First-principles data

Ge2STe [No. 26], freestanding sheet, 4-layer stack by optB88-vdW (remark: doubtful) => electron affinity 3.64 eV
Pb4SnSe2Te3 [No. 44], (100) facet, 8.9 Å slab by r²SCAN+rVV10 => electron affinity 3.77 eV
MgZn3O4 [No. 139], (100) facet, 10.6 Å slab by DFT (PBEsol) => electron affinity 3.75 eV
Na2TlNbO4 [No. 121], (100) facet, 14.7 Å slab by DFT (r2SCAN) => electron affinity 3.33 eV